Computed values

When the Ni_{Ge} defect in alpha-germanium telluride (with the pure elements as reservoirs) is calculated with rev-vdW-DF2 with HSE06 band edges (remark: not checked against measurements), the ΔH_f (E_F = E_VBM + E_g/2) is 0.35 eV and the most stable charge state with the Fermi level at midgap is -2 e.
We ran r2SCAN with HSE06 band edges on the Cr_{i} defect in c-boron nitride (with the pure elements as reservoirs) (remark: a lower state may be missing; not checked against measurements) and found that its ΔH_f (E_F = E_VBM + E_g/2) is 13.33 eV and its most stable charge state with the Fermi level at midgap is 1 e.
When the Gd_{Si} defect in ZrSiO4 (zirconium silicate) (I41/amd, no. 141) (with the pure elements as reservoirs) is calculated with HSE06 (remark: the guest's 4f shell is frozen; not checked against measurements), the ΔH_f (E_F = E_VBM + E_g/2) is 3.58 eV, the most stable charge state with the Fermi level at midgap is -1 e, the energy of formation for net charge +3 with the electron chemical potential at the VBM is 1.58 eV, the energy of formation for net charge +2 with the electron chemical potential at the VBM is 1.92 eV, the energy of formation for net charge +1 with the electron chemical potential at the VBM is 3.26 eV and the energy of formation for net charge 0 with the electron chemical potential at the VBM is 5.02 eV.
We ran rev-vdW-DF2 with HSE06 band edges on the Zn_{i} defect in rutile magnesium fluoride (P42/mnm, no. 136) (with the pure elements as reservoirs) (remark: a lower state may be missing; the guest may have taken a host atom's site; an unsure finite-size correction; not checked against measurements) and found that its ΔH_f (E_F = E_VBM + E_g/2) is 2.44 eV and its most stable charge state with the Fermi level at midgap is 2 e.
We ran r2SCAN with HSE06 band edges on interstitial Cu in zinc-blende BP (F-43m) (with the pure elements as reservoirs) (remark: a lower state may be missing; not checked against measurements) and found that its ΔH_f (E_F = E_VBM + E_g/2) is 4.00 eV and its most stable charge state with the Fermi level at midgap is 1 e.
When Ni on Al's site in InAl7N8 (Cm) (an ordered alloy, on the 2a site with 4 N neighbours at a mean 1.91 Å, with the pure elements as reservoirs) is calculated with rev-vdW-DF2 with HSE06 band edges (remark: not checked against measurements), the ΔH_f (E_F = E_VBM + E_g/2) is 5.18 eV and the most stable charge state with the Fermi level at midgap is 0.00 e.
We ran HSE06 on the Gd_{Si} defect in 4H-silicon carbide (P63mc, no. 186) (on the 2a site with 4 C neighbours at a mean 1.88 Å, with the pure elements as reservoirs) (remark: the guest's 4f shell is frozen; not checked against measurements) and found that its ΔH_f (E_F = E_VBM + E_g/2) is 4.00 eV, its most stable charge state with the Fermi level at midgap is -1 e, its energy of formation for net charge +1 with the electron chemical potential at the VBM is 4.46 eV, its energy of formation for net charge 0 with the electron chemical potential at the VBM is 4.77 eV and its energy of formation for net charge -1 with the electron chemical potential at the VBM is 5.57 eV.
We ran rev-vdW-DF2 with HSE06 band edges on the Ti_{i} defect in 2H-molybdenum disulfide (with the pure elements as reservoirs) (remark: a lower state may be missing; not checked against measurements) and found that its ΔH_f (E_F = E_VBM + E_g/2) is 0.89 eV and its most stable charge state with the Fermi level at midgap is 2 e.
When the Hf_{Pb} defect in ordered PbZr0.5Ti0.5O3 (R3m, no. 160) (on the 3a site with 9 O neighbours at a mean 2.77 Å, with the pure elements as reservoirs) is calculated with r2SCAN with HSE06 band edges (remark: a lower state may be missing; not checked against measurements), the ΔH_f (E_F = E_VBM + E_g/2) is -4.67 eV and the most stable charge state with the Fermi level at midgap is 2 e.
When the As_{O} defect in ceria (CeO2) (with the pure elements as reservoirs) is calculated with r2SCAN with HSE06 band edges (remark: an unsure finite-size correction; not checked against measurements), the ΔH_f (E_F = E_VBM + E_g/2) is 4.28 eV and the most stable charge state with the Fermi level at midgap is 5 e.
We ran HSE06 on the Mg_{Al} defect in rhombohedral aluminum fluoride (with the pure elements as reservoirs) (remark: a lower state may be missing; not checked against measurements) and found that its ΔH_f (E_F = E_VBM + E_g/2) is 1.91 eV, its most stable charge state with the Fermi level at midgap is -1 e, its energy of formation for net charge +1 with the electron chemical potential at the VBM is 5.38 eV, its energy of formation for net charge 0 with the electron chemical potential at the VBM is 5.95 eV and its energy of formation for net charge -1 with the electron chemical potential at the VBM is 7.17 eV.
When Co on Sc's site in ScAl7N8 (Cm) (an ordered alloy, with the pure elements as reservoirs) is calculated with HSE06 (remark: a hybrid suits this metal reservoir poorly; not checked against measurements), the ΔH_f (E_F = E_VBM + E_g/2) is 3.46 eV, the most stable charge state with the Fermi level at midgap is -1 e, the energy of formation for net charge +2 with the electron chemical potential at the VBM is 2.68 eV, the energy of formation for net charge +1 with the electron chemical potential at the VBM is 2.99 eV, the energy of formation for net charge 0 with the electron chemical potential at the VBM is 3.81 eV and the energy of formation for net charge -1 with the electron chemical potential at the VBM is 6.15 eV.